Calculated properties

bare Cu(100), ordered monolayer of the carboxylic acid C7H6O2 (R-COOH → RCOO* + ½ H2, R = phenyl), 5.26 molecules per nm², 2 per cell by r2SCAN+rVV10 on rev-vdW-DF2 geometries (remark: not checked against measurements) -> reaction energy per molecule (from the uncoated surface and the gas, negative if favourable) -1.56 eV, work function of the uncoated surface 4.66 eV
clean α-Al2O3(0001) surface, ordered monolayer of the carboxylic acid C3H6O2 (R-COOH → RCOO* + H*, R = ethyl, H* on a surface anion), molecules packed at 2.56 per nm², 1 to a cell by r2SCAN+rVV10 on rev-vdW-DF2 geometries (remark: not checked against measurements) -> reaction energy per molecule (from the uncoated surface and the gas, negative if favourable) -2.47 eV